{"compound": "AlGaSb2", "space_group": "P3m1", "system": "2 + 2 superlattice", "method": "DFT-PBEsol", "mean atomic volume [Å3/atom]": 28.9}
{"compound": "Zn4TeSSe2", "space_group": "P3m1, no. 156", "system": "superlattice period 3 + 3", "method": "r²SCAN+D3(BJ)", "remark": "doubtful: it includes the strain energy of another functional's geometry", "heat of formation [eV per atom]": -0.77}
{"compound": "GeC", "system": "freestanding sheet, parallel bilayer, C-on-C stacking", "method": "DFT-HSE06", "E_vac − E_CBM [eV]": 2.99}
{"compound": "Cd2TeSe", "space_group": "C2/m, no. 12", "method": "LAK", "remark": "doubtful", "density of states within about 0.4 eV of the Fermi energy [states/eV per atom]": 0.104}
{"compound": "Pb3CdSe4", "space_group": "C2/m, no. 12", "method": "MACE-MPA-0 (machine-learned potential)", "heat of formation [eV per atom]": -0.54}
{"compound": "Ni2Cu2AlIn", "space_group": "P3m1", "system": "1 + 1 superlattice", "method": "PET-OMat-S (machine-learned potential)", "heat of formation [eV per atom]": 0.09}
{"compound": "GaS", "system": "freestanding sheet, 2L, parallel, top-layer S over bottom-layer Ga", "method": "HSE06@PBE", "E_vac − E_CBM [eV]": 3.66}
{"compound": "Ti2Mo2CN", "space_group": "Imm2, no. 44", "method": "DFT-PBE", "heat of formation [eV per atom]": -0.63}
{"compound": "WTe2", "system": "freestanding sheet, 2L, θ = 180°, Te-over-hollow registry", "method": "TPSS", "E_vac − E_CBM [eV]": 3.64}
{"compound": "ThCr2Si2-type SrCo2P2", "space_group": "I4/mmm, no. 139", "method": "PW91", "calculated bandgap [eV]": 0.00}
{"compound": "W6ReMo", "space_group": "P2/m, no. 10", "system": "superlattice period 2 + 2", "method": "revPBE", "density of states within about 0.4 eV of the Fermi energy [states/eV per atom]": 0.602}
{"compound": "GaSe", "system": "freestanding sheet, bilayer, 180° twist, Se on top of Ga", "method": "DFT-r2SCAN", "VBM depth below vacuum [eV]": 5.76}